Crystal  Symmetry  Method  Remark  Mixing energy relative to Hf<sub>2</sub>TiNi and Zr<sub>2</sub>TiNi in the P4/mmm structure [meV per atom]
Hf3ZrTi2Ni2  I4mm  optB88-vdW  doubtful: it includes the strain energy of another functional's geometry  -0.525